Computed values

(100) Li5CuO4 surface in C2/m, #12, thickness t = 6.7 Å by SevenNet-0 (machine-learned potential) -> surface formation energy 1.30 J m⁻²
Sc3Rh in Pnma, (100) surface, 9.8 Å film by HSE (remark: doubtful: it includes the strain energy of another functional's geometry) -> surface formation energy 1.53 J m⁻²
(110) Y3Cu2Al surface in P4/mmm, #123, thickness t = 9.7 Å by SevenNet-0 (machine-learned potential) -> surface formation energy 0.83 J m⁻²
OsBiSe in P21/c, (100) surface, 12.0 Å film by HISS -> surface formation energy 1.24 J m⁻²
(100) SrRuSi2 surface in P21/m, #11, thickness t = 9.0 Å by PET-OMAD-S (machine-learned potential) -> surface formation energy 1.05 J m⁻²
La2PdGa in P4/mmm, (110) surface, 12.9 Å film by GGA-PBEsol -> surface formation energy 0.92 J m⁻²
(001) oP10-chromium tetraboride surface, thickness t = 8.5 Å by BEEF-vdW (remark: doubtful: it includes the strain energy of another functional's geometry) -> surface formation energy 3.32 J m⁻²
Pd4Ag3 in I4/mmm, (001) surface, 14.0 Å film by GGA-PBEsol -> surface formation energy 1.15 J m⁻²
Ag2CdSiS4 in I-42m, (100) surface, 8.3 Å film by GGA-PBEsol -> surface formation energy 0.76 J m⁻²
Si2CSn in Fmm2, (100) surface, 5.5 Å film by GGA-PBEsol -> surface formation energy 1.14 J m⁻²
(010) ScAsTe surface in Pnma, #62, thickness t = 3.9 Å by WC (remark: doubtful: it includes the strain energy of another functional's geometry) -> surface formation energy 0.80 J m⁻²
(110) Hf2PdCu surface in P4/mmm, #123, thickness t = 9.2 Å by r2SCAN+SOC (remark: doubtful: it includes the strain energy of another functional's geometry) -> surface formation energy 1.80 J m⁻²
(11-20) CaMg2PBi surface in P3m1, #156, thickness t = 4.5 Å by AM05 (remark: doubtful: it includes the strain energy of another functional's geometry) -> surface formation energy 0.60 J m⁻²
(100) Ti6CN2O3 surface in C2/m, #12, thickness t = 19.1 Å by HSE (remark: doubtful: it includes the strain energy of another functional's geometry) -> surface formation energy 1.46 J m⁻²
(100) Sr2In3 surface in Fdd2, #43, thickness t = 11.3 Å by PET-OMAD-S (machine-learned potential) -> surface formation energy 0.63 J m⁻²
(001) ScMnSi surface in P4/nmm, #129, thickness t = 13.3 Å by GGA-PBEsol -> surface formation energy 1.09 J m⁻²